formula  space group  case  theory  remark  substitution energy [eV]
Co7NiSiGe3  Pm  Ga substituting for Ge (site 3 of 3), 1 in 6  DFT (r2SCAN)  doubtful: it includes the strain energy of another functional's geometry  0.04